Simulation summary

compound & space group & system & expt. & functional & remark & result \\
\hline
BaPr2CuO5 & P4/mbm & - & - & r²SCAN+rVV10 & 4f moments left out; the magnetic order is undecided & magnetic moment per atom 0.1 μB/atom \\
SrLaCl5 & C2/c & - & - & HSE06 hybrid DFT & - & theoretical band-gap energy 5.6 eV \\
Fe7NbSe16 & R-3 & - & - & r2SCAN meta-GGA & - & energy of cohesion 3.57 eV per atom \\
BiNbO4 (bismuth niobate) & Pnna & interstitial sodium & - & the study of a defect (r²SCAN, against HSE06's band edges) & - & defect formation enthalpy at mid-gap EF under the growth conditions most favourable to the defect 1.38 eV; ΔEf of the interstitial (EF at mid-gap, μ of the pure element) -0.74 eV \\
LaGe (lanthanum monogermanide) & Cmcm & (021) face & - & r2SCAN meta-GGA & - & r2SCAN E_ads(NH3, molecular) -0.78 eV \\
Mg16ZrTi7O32 & C2 & - & - & r²SCANh & - & E_f -3.2 eV per atom \\
YMoN3 & Pna21 & - & - & HSE06 hybrid DFT & - & theoretical band-gap energy 2.1 eV \\
Ta2SiC(20-21) slab & P63/mmc & - & - & r2SCAN meta-GGA & - & E_surf 2.2 J/m2 \\
rhombohedral perovskite BiAlO3(11-20) slab & - & - & - & DD-RSH-CAM, as a correction to r²SCAN+rVV10 & a learned potential puts a cut that couldn't be used 0.36 J/m² lower & DD-RSH-CAM ionization potential 7.20 eV; electron affinity χ calculated with DD-RSH-CAM 2.58 eV \\
Pt6Si5(115) slab & P21/m & - & - & RPBE & - & work function 4.8 eV \\
Li2TiTeO6 & Pnn2 & - & - & r2SCAN meta-GGA & - & average volume per atom 10 Å³/atom \\
SrAg8In4(101) slab & I4/mmm & - & - & r2SCAN meta-GGA & on the first side of (101), next to Ag, In and Sr & dissociative chemisorption energy of H2 with fragments on neighbouring sites at the r²SCAN level 0.04 eV \\
ZrRh2Au & P4/mmm & - & - & r2SCAN meta-GGA & - & average volume per atom 16 Å³/atom \\
clinopyroxene MgFeSi2O6 & C2/c & - & MgFeSi2O6 (hypersthene, Pbca): formation enthalpy = -658.6 kcal/mol & r2SCAN meta-GGA & - & E_f -2.7 eV per atom \\
Sb4Te2S & R-3m & - & - & r²SCAN+rVV10 & - & magnetic moment per atom 0.0 μB/atom \\
LaRh3 & Pm-3m & - & LaRh3 (phase not stated): band gap = 0 eV (a metal, no gap) & r2SCAN meta-GGA & - & theoretical band-gap energy 0.0 eV \\
Ba3SnO4 & Pnma & - & - & r2SCAN meta-GGA & - & average volume per atom 21 Å³/atom \\
GdNi4In(311) slab & F-43m & - & - & r2SCAN meta-GGA & - & E_surf 1.6 J/m2 \\
KIn5S7 & P21/m & - & - & HSE06 hybrid DFT & - & theoretical band-gap energy 2.0 eV \\
vysotskite (PdS) & P42/m & Ru on Pd's site & - & the study of a defect (r²SCAN, against HSE06's band edges) & - & defect formation enthalpy at mid-gap EF under the growth conditions most favourable to the defect 1.39 eV \\
ScPd2Sn2(113) slab & Pmmn & - & - & r2SCAN meta-GGA & - & E_surf 1.1 J/m2 \\
ordered Hg0.5Zn0.5Se & I-42d & - & - & r2SCAN meta-GGA & - & bulk modulus B0 57 GPa \\
Dy3Au3P4 & I-43d & - & - & HSE06 hybrid DFT & 4f levels left out & theoretical band-gap energy 1.6 eV \\
HgMoO4 (mercury(II) molybdate) & C2/c & - & - & DD-RSH-CAM with spin-orbit coupling & - & theoretical band-gap energy 4.5 eV \\